{"formula": "AsBa2SbZn", "sg": "No. 11", "case": "neutral point defect V_As, 30 atoms per supercell, pure elements as reference", "xc": "r²SCAN+SOC", "remark": "doubtful: it includes the strain energy of another functional's geometry", "energy of formation [eV]": 2.75}
{"formula": "Ge11Si2Sn", "sg": "No. 8", "case": "neutral point defect V_Ge (site 9 of 11), 42 atoms per supercell, pure elements as reference", "xc": "PBEsol", "remark": "doubtful", "energy of formation [eV]": 2.12}
{"formula": "CoNi2Cu5", "sg": "Pm", "case": "neutral Ni-on-Co antisite, 32-atom cell, from the pure elements", "xc": "MACE-MPA-0 (machine-learned potential)", "energy of formation [eV]": -0.24}
{"formula": "Al2FeMnPt2Ti2", "sg": "No. 115", "case": "neutral point defect Ti_Fe, 32 atoms per supercell, pure elements as reference", "xc": "LDA", "remark": "doubtful: it includes the strain energy of another functional's geometry", "energy of formation [eV]": 0.78}
{"formula": "AlIn4PSb4", "sg": "No. 160", "case": "neutral point defect P_In (site 2 of 4), 30 atoms per supercell, pure elements as reference", "xc": "HSE06", "remark": "doubtful: it includes the strain energy of another functional's geometry", "energy of formation [eV]": 2.69}
{"formula": "Au12AgZn3", "sg": "P4/mmm", "case": "neutral Zn-on-Au antisite (site 5 of 5), 32-atom cell, from the pure elements", "xc": "r²SCAN+SOC", "remark": "doubtful: it includes the strain energy of another functional's geometry", "energy of formation [eV]": -0.15}
{"formula": "As2Nb3P", "sg": "No. 44", "case": "neutral point defect V_Nb (site 2 of 4), 36 atoms per supercell, pure elements as reference", "xc": "SevenNet-0 (machine-learned potential)", "energy of formation [eV]": 2.05}
{"formula": "BaCaGa2Si2", "sg": "No. 194", "case": "neutral point defect V_Ca, 36 atoms per supercell, pure elements as reference", "xc": "PET-OMat-S (machine-learned potential)", "energy of formation [eV]": 2.22}